We ran MACE-MPA-0 (machine-learned potential) on LaSb2O4Cl [P4/mmm, #123] and found that its formation energy from the elements is -2.1 eV atom⁻¹.

When HfSnMo2O10 [P-1] is calculated with r2SCAN+D3(BJ), the formation energy from the elements is -2.3 eV atom⁻¹.

We ran MACE-MPA-0 (machine-learned potential) on Hf3ScC2O2 [P3m1, #156] and found that its formation energy from the elements is -1.8 eV atom⁻¹.

We ran r2SCAN meta-GGA on Sn2PdCu3Ag2 [Pm, #6] and found that its formation energy from the elements is 0.0 eV atom⁻¹.